Q: What does r2SCAN+rVV10 give for In2SeTe2 monolayer, α-In2Se3 structure, tellurium-indium-selenium-indium-tellurium from the bottom (concerted switching at fixed lattice vectors, initial configuration with the CN = 4 metal below and the CN = 6 metal above, s the path length through all atomic coordinates) (remark: not checked against measurements)?
A: The out-of-plane offset of the central anion from the metals' mean height, positive upward, at s = 2.03 Å is 0.11 Å and the out-of-plane offset of the central anion from the metals' mean height, positive upward, at s = 2.34 Å is 0.00 Å.